CrIrSbO6 [P42nm]; r2SCAN+U; minimum Cr–O interatomic distance 1.97 Å; minimum Ir–O interatomic distance 1.97 Å; minimum Sb–O interatomic distance 1.99 Å